crystal & symmetry & system & functional & workfunction [eV] \\
\hline
AlTa(110) & I4₁/amd, #141 & 11.1 Å film & optB88-vdW & 4.2 \\
Al₂GaAuLa & - & (100)-oriented film, about 9 Å thick ({100} on the underlying tetragonal axes) & BEEF-vdW & 4.2 \\
InPt₂Y₂(100) & P4/mbm, #127 & 7.7 Å film & DFT-PBEsol & 3.3 \\
Zr₂O & - & (010)-oriented film, about 8 Å thick, with Hf for the outermost Zr & DFT-r2SCAN & 4.0 \\